Computed values

Compound & System & Method & Remark & Result \\
\hline
In-Ga-Zn oxide (amorphous, 2:1:1 metal atomic ratio) & O atom (bonded to 3 In and 1 Zn at 1.98 to 2.48 Å), defect-free, quenched sample 3 & LAK on r²SCAN geometries & such values missed their lab check; a learned potential made the glass; the sign means little, as η is near 1 & quadrupole coupling C_Q of ¹⁷O -1.00 MHz \\
Ti(NMe2)4 adsorbed on Si(111), with one H on each top Si atom & coverage 0.87 per nm², intact & r²SCAN+rVV10 & - & net Bader charge on the adsorbate -0.01 e; vacuum level shift on adsorption -0.20 eV \\
amorphous Al2O3 with 7.2 OH per nm² & MoO2Cl2 adsorbed on a full inhibitor layer of pivalic acid (bound by tBuCOOH + OH* → C5H9O2* + H2O; 3.6 per nm²), 1.11 nm² cell, gas at 10 Pa & transition-state theory on HSE06-D3(BJ)//r²SCAN+rVV10 & not checked against measurements; one patch of a glass that a learned potential made; the slab has a lower form; with estimated vibrations & log10 of the equilibrium fractional coverage by the intact molecule, ignoring reactions (400 °C) -10.4 \\
CH$_{2}$N(CH)CH$_{2}$* on Pt(111) & - & optB88-vdW//rev-vdW-DF2 & the same calculation in rev-vdW-DF2 missed its lab check & formation energy (against CH4(g), NH3(g) and H2(g)) 3.36 eV \\
gas-phase dissociation ZnCl(hmds)⁺ → ZnCl + hmds⁺ (rearranged) & hmds: bis(trimethylsilyl)amido & ωB97M-V//ωB97X-D3(BJ) & not checked against measurements & dissociation energy at 0 K 1.19 eV \\
clean m-HfO$_{2}$($\bar{1}$11) & etch step SOCl2(g) → Cl (on 1 Hf) + SOCl (on 2 Hf and 1 O) (SOCl2 breaking its S-Cl bond), 1.31 nm² cell & ωB97M-V//r²SCAN+rVV10 & not checked against measurements & reaction energy (from the separated reactants to the product) -3.11 eV \\
clean Cu(111) & reaction SiMe3(OMe) → SiMe3* + OMe* (SiMe3(OMe) = methoxytrimethylsilane), 0.88 nm² cell, gas at 10 Pa & transition-state theory on optB88-vdW//r²SCAN+rVV10 & r2SCAN+rVV10 missed its lab check on sticking probabilities; with estimated vibrations & log10 of the rate constant of the reaction from the adsorbed state in s⁻¹ (250 °C) -2.4 \\
reaction AlH(N(CH3)3)* → Al(N(CH3)3)* + H* on Al-terminated γ-TiAl(110) & - & RPBE//rev-vdW-DF2 & - & activation barrier from the adsorbed reactant 0.32 eV \\
bare W(110) & reaction AlMe3 → AlMe2* + Me* (AlMe3 = trimethylaluminium) at a full inhibitor layer of bis(dimethylamino)dimethylsilane (bound by SiMe2(NMe2)2 → SiC4H12N* + C2H6N*; 1.3 per nm²), less one molecule per cell,, 1.48 nm² cell & r²SCAN+rVV10 & not checked against measurements; from a constrained structure, not a true saddle & transition-state energy (relative to the separated reactants) -2.02 eV; activation barrier (from the adsorbed state) 0.18 eV \\
gas-phase reaction MoOCl4 + Si(OH)(CH3)(OSiH3)2 → MoO(OSi(CH3)(OSiH3)2)Cl3 + HCl & second reactant: a molecular model of a silanol beside a methyl; surface modeled: a low-k organosilicate & PBE0-D3(BJ)//ωB97X-D3(BJ) & not checked against measurements & activation enthalpy at 298 K (from separated reactants, singlet path) -7.1 kJ/mol \\
excess Ba atom in non-crystalline SiO$_{2}$ & Fermi level at mid-gap & DD-PBE0 on r²SCAN geometries & not checked against measurements; a learned potential made the glass & most stable charge state 2 e \\
isolated Cu adatom on Mo(110) with 25% Zr in the top layer & - & PBEsol & the same calculation in r2SCAN+rVV10 missed its lab check on metal adatoms; the added element's arrangement is assumed & adsorption energy from the free atom (negative if bound) -3.891 eV \\
amorphous SiO2 with 4.1 OH per nm² & reaction O-H* + Mo(cht)(CO)3 → O-Mo(CO)3(cht·H)* (Mo(cht)(CO)3 = tricarbonyl(cycloheptatriene)molybdenum) at a full inhibitor layer of butylphosphonic acid (bound by BuPO3H2 + OH* → PC4H10O3* + H2O; 3.4 per nm²), less one molecule per cell,, 1.45 nm² cell, gas at 10 Pa & transition-state theory on rev-vdW-DF2//r²SCAN+rVV10 & not checked against measurements; one patch of a glass that a learned potential made; the product can fall back, so it assumes a further step that takes 1 s; the slab has a lower form; with estimated vibrations & log10 of the net rate per site in s⁻¹, ignoring competing reactions (150 °C) -24.4; log10 of the net rate per site in s⁻¹, ignoring competing reactions (250 °C) -22.5; log10 of the net rate per site in s⁻¹, ignoring competing reactions (350 °C) -21.1 \\
Zr-alloyed anatase TiO$_{2}$ with 6 Zr on the Ti sublattice per 8 formula units & one quasi-random cell, stress-free, space group P-1, the ideal anatase cell's axes a ≤ b & PBEsol & not checked against measurements & lattice constant a 3.935 Å; lattice constant b 3.937 Å; lattice constant c 10.423 Å; volume per formula unit 40.36 Å³; largest deviation of a cell angle from 90° 0.8 degrees \\
β-Si$_{3}$N$_{4}$(0001) (NH$_{2}$: 6.0 nm⁻², NH: 6.0 nm⁻²) & band of the symmetric C-H stretch of CH2 bonded to two C (mixed with the symmetric C-H stretch of CH3 bonded to C; one mode per cell) at the reacting site after the step N-H* + Si(nPr)Cl3 → N-Si(nPr)Cl2* + HCl, 1.5 nm² cell & PBEsol & not checked against measurements; the product may have lower forms; rough, from few k-points & infrared intensity (per cell, summed over both in-plane directions) 24 km/mol \\
V_O + 2 H near the a-HfO$_{2}$/a-InGaZnO$_{4}$ interface & 0.0 Å into the amorphous HfO2 from interface 1 & HSE06 & one site in one model; includes a wider rearrangement of the stack; a lower structure may be missing; the passivant doesn't stay bonded at the defect; not checked against measurements & binding energy (positive if bound) relative to 2 free H atoms (charge +2 before and after) 4.40 eV \\
vacuum-separated Hf$_{0.5}$Zr$_{0.5}$O$_{2}$ (001) slab containing 6 cation layers and constructed from the monoclinic structure (space group P21/c) & Hf and Zr in alternate planes, with 1 H2O taken up on each face per 27 Å² cell & r²SCAN+rVV10 & not checked against measurements; sensitive to the arrangement of H & magnitude of the difference between its faces' vacuum levels 0.10 eV; change in ionisation energy from the bare film (from the bulk band edge, mean of both faces) -0.60 eV \\
a-GaZnO (Ga:Zn = 2:1) & Zn atom (neighbours O at 1.91, 1.95, 2.05 and 2.09 Å; nearest metal Ga at 2.85 Å; 5.24 Å from the defect) at an O vacancy holding one H (charge 0; as H on metal; the missing O was bonded to 2 Ga and 1 Zn; nearest metals Ga at 1.7 Å, Ga at 2.1 Å, Zn at 2.2 Å, Ga at 3.1 Å and Ga at 3.3 Å) & LAK on r²SCAN geometries & a learned potential made the glass; it may ionize in a larger cell; this form is never the stable one in HSE06 & net s spin on the atom (in its PAW sphere) 0.003 electrons; net p spin on the atom (in its PAW sphere) 0.003 electrons; net d spin on the atom (in its PAW sphere) 0.002 electrons \\
gaseous TiF4(CO)⁺ & doublet, in loosely held pieces, cation of: carbonyltetrafluorotitanium & ωB97X-D3(BJ) & DFT may falsely share the charge between the ion's pieces & zero-point energy 0.442 eV; lowest harmonic wavenumber 33 cm-1; highest harmonic wavenumber 2190 cm-1 \\
a-InGaZnO$_{4}$ cooled at a rate of 270 × 10¹² K/s & In atom (bonded to 5 O; 2.57 Å from the defect) at interstitial H (charge -1; as H on metal; nearest metals In at 1.8 Å, In at 1.9 Å, In at 2.6 Å, Zn at 3.2 Å and In at 3.6 Å) & HSE06 on r²SCAN geometries & such values missed their lab check, which had only other elements; a learned potential made the glass; usually not the lowest form at this charge & quadrupole coupling C_Q of ¹¹⁵In -262 MHz \\
breaking of the Si-C bond by H2O attack on Si(OH)$_{3}$-CH$_{3}$ (a molecular model of low-k organosilicate) in aqueous media & 3 further explicit waters, in pure water, associative path & LC-ωPBE-D3(BJ)/SMD//B3LYP-D4 & this method missed its lab check & Gibbs energy of the reactant complex relative to the separated reactants (25 °C) 15.6 kJ/mol; Gibbs energy of the intermediate relative to the separated reactants (adduct, 25 °C) 115.4 kJ/mol; Gibbs energy of the second transition state relative to the separated reactants (Si-C breaks and H transfer, 25 °C) 207.9 kJ/mol; Gibbs energy of the product complex relative to the separated reactants (25 °C) -70.3 kJ/mol \\
single nickel adatom at an A-type step, with its square microfacet, on Co(0001) & - & r²SCAN+rVV10 & this method missed its lab check on barriers & hopping barrier on the upper terrace 0.087 eV; hopping barrier along the step's foot 0.409 eV; barrier for descending the step by a hop, from its upper edge 0.702 eV; Ehrlich-Schwoebel barrier by a hop (descent saddle less terrace saddle) 0.705 eV; barrier for descending the step by exchange, from its upper edge 0.169 eV; Ehrlich-Schwoebel barrier by exchange (descent saddle less terrace saddle) 0.172 eV \\
gaseous PtF6 & - & PW6B95-D3(BJ)//ωB97X-D3(BJ) & the singlet is spin-contaminated, so the true gap may be twice this; strong spin-orbit coupling is left out & energy of the singlet relative to the triplet 15.6 kJ/mol \\
substrate-free film of 2 cation layers cut parallel to (100) from crystalline TiO$_{2}$ of the α-PbO$_{2}$ structure type (Pbcn) & indexed on a 4.5 × 5.5 × 4.9 Å cell, bare & HSE06 on r²SCAN+rVV10 geometries & not checked against measurements; the film left that phase as it relaxed, and what it became depends on the search; these methods wrongly put other TiO2 phases below rutile & energy relative to the bulk rutile (P42/mnm) phase 979.0 meV per cation \\
Si-C bond breaking by the HF/H$_{3}$O⁺ pair in the water-solvated Si(OSiH$_{3}$)$_{3}$-CH$_{3}$ cluster model of a low-dielectric-constant organosilicate & 3 further explicit waters, etchant at 1 mol/L, its parts already together, associative path & LC-ωPBE-D3(BJ)/SMD//B3LYP-D4 & this method missed its lab check & Gibbs energy barrier at 25 °C (largest rise from the reactants or any minimum reached first) 178.3 kJ/mol; log10 of the Eyring rate per bond in s⁻¹ (25 °C, 1 mol/L of preassociated etchant) -18.5 \\
IrFCl⁺ → IrF⁺ + Cl (gas phase) & - & ωB97M-V//ωB97X-D3(BJ) & not checked against measurements & dissociation energy at 0 K 3.11 eV \\
gas-phase reaction Si(NEt2)4 → SiH(NEt2)3 + EtN=CHMe & - & PBE0-D3(BJ) & not checked against measurements & reaction enthalpy at 298 K 147.2 kJ/mol; reaction entropy at 298 K and 1 bar 241 J/(mol K) \\
isolated neutral Ti–Os atom pair & lowest electronic state found & scalar-relativistic r²SCAN & - & highest occupied orbital energy (0.3 Å apart) -4.16 eV; highest occupied orbital energy (0.35 Å apart) -4.19 eV; highest occupied orbital energy (0.4 Å apart) -5.15 eV; highest occupied orbital energy (0.45 Å apart) -2.58 eV; highest occupied orbital energy (0.5 Å apart) -2.91 eV; highest occupied orbital energy (0.6 Å apart) -2.86 eV \\
gaseous Si(NEt2)(OMe)2⁺ & cation of: (diethylamido)dimethoxosilicon & ωB97M-V//ωB97X-D3(BJ) & - & ground-state spin multiplicity 1 \\
gas-phase reaction PCl2Br → PCl2 + Br & - & a collision-limit estimate on ωB97M-V//PBE0-D3(BJ) & not checked against measurements & log10 of an upper bound on the high-pressure rate constant in s⁻¹ (200 °C) -11.1; log10 of an upper bound on the high-pressure rate constant in s⁻¹ (300 °C) -6.3; log10 of an upper bound on the high-pressure rate constant in s⁻¹ (400 °C) -3.0 \\
reaction Mo(NH2)Cp2* → MoCp2* + NH2* on Mo/N-terminated β-Mo2N(001) & - & harmonic transition-state theory on RPBE//rev-vdW-DF2 & - & log10 of the forward rate constant in s⁻¹ (200 °C) 7.9; log10 of the forward rate constant in s⁻¹ (300 °C) 8.8; log10 of the forward rate constant in s⁻¹ (400 °C) 9.5; log10 of the backward rate constant in s⁻¹ (300 °C, per site at unit coverages) 5.7 \\
gas-phase dissociative electron attachment e⁻ + nBuSH → nBu⁻ + SH & parent molecule: 1-butanethiol & CCSD(T)//ωB97X-D3(BJ) & not checked against measurements & thermochemical threshold energy at 0 K 3.11 eV \\